DFT results

## orthorhombic Ba3AlInO6 (Cmcm)
HSE06 results
remark: doubtful: it includes the strain energy of another functional's geometry
energy of mixing from Ba3In2O6 and Ba3Al2O6 in the I4/mmm structure: -12.45 meV/atom

## Ba6AlIn3O12 (Amm2)
LDA results
remark: doubtful: it includes the strain energy of another functional's geometry
energy of mixing from Ba3In2O6 and Ba3Al2O6 in the I4/mmm structure: 5.444 meV/atom